{"compound": "SiH2(NEt2)2 adsorbed on fluorinated monoclinic ZrO2(-111), with 18.0 F per nm²", "system": "coverage 0.75 per nm², intact", "method": "r2SCAN+rVV10", "remark": "the surface is metastable, as it has a lower form; a bond of the surface opens", "shortest H_ads–Zr_surf bond distance [Å]": 2.19, "largest Δd(Si-H) on adsorption [Å]": 0.051, "largest Δd(Si-N) on adsorption [Å]": -0.020}